1. orthorhombic Be2VN3 (Cmc21): r²SCAN atomic volume 8.7 Å³/atom
2. CsPSe4 (C2/m): r2SCAN+rVV10 atomic volume 40.2 Å³/atom